DFT results

formula, system, method, remark, "relaxed depth of the He that stays below the host's highest atom, negative above it [Å]", distance from the He that stays to the nearest W atom (after relaxing) [Å], number of original slab bonds still broken between the remaining atoms after relaxation
bare W(100), "one impact of a neutral 25 eV He atom, incident along the normal, on a line that passes 0.90 Å from W at the top and 1.31 Å from W 1.5 Å below the top, slab at 0 K", r2SCAN molecular dynamics, "not checked against measurements; one trajectory, not a mean", 6.3, 1.86, 0.00